First-principles data

The (101) face of In2MgSe4 (No. 121) (5.2 Å thick film) was studied in DFT-PBEsol, where its electron affinity (EA) equals 4.69 eV.
Zn2CdTe3 (No. 20) was studied in r2SCAN0, where its calculated maximum gap around the Fermi energy equals 2.917 eV and its calculated E_LUMO − E_HOMO equals 2.917 eV.
Bi2AgS3F (No. 11) was studied in GAM, where its calculated band gap Eg equals 1.01 eV.
Ti2TaMo3 (P4mm) was studied in EAM (force field) (remark: without LO-TO splitting), where its highest optical phonon frequency at Γ equals 261 cm-1.
Within DFT-PBEsol, a substitutional Sb impurity at the As site in La4GeAs2 (No. 122) (on 1 of 8 sublattice sites) is found to have a substitutional energy of 0.58 eV.
Within vdW-DF2, a substitutional Pb impurity at the Sn site (4-fold site) in Sn2Mg2Sr (No. 67) (on 1 of 12 sublattice sites) (remark: doubtful: it includes the strain energy of another functional's geometry) is found to have a substitutional energy of 0.15 eV.
Within DFT-r2SCAN, a neutral B interstitial in Al3B2P5 (No. 160) (30 atoms/cell) is found to have a maximum change in position of a host atom of 0.819 angstrom.
Within DFT-PBEsol, a substitutional Hf impurity at the Ti site in In2Cu4TiMg (No. 123) (on 1 of 4 sublattice sites) is found to have a substitutional energy of -0.11 eV.
Al4BN4P (Cm) was studied in PET-OMat-S (machine-learned potential), where its volume equals 10.9 A^3/atom.
Within DFT-r2SCAN, a neutral S vacancy (site 2 of 2) in Cd5S3Se2 (No. 5) (relative to the pure elements, supercell of 30 atoms) is found to have a defect formation enthalpy ΔHf of 3.05 eV.
Within DFT-r2SCAN, the (010) surface of Sr2ZnGeN (P21/m) (7.5 Å film) is found to have a mean nearest-neighbor separation of 2.210 angstrom, a distance between the top and bottom atomic planes of the slab of 5.671 angstrom and a separation of the closest pair of atoms of 1.829 angstrom.
Within DFT-HSE06, a substitutional Fe impurity at the Mg site in Cr3InMg2S8 (No. 166) (on 1 of 4 sublattice sites) (remark: not the ground state) is found to have a calculated E_LUMO − E_HOMO of 1.342 eV, a total spin magnetic moment of the cell of 22 Bohr magnetons and a largest single-site spin moment (m_max) of 3.541 Bohr magnetons.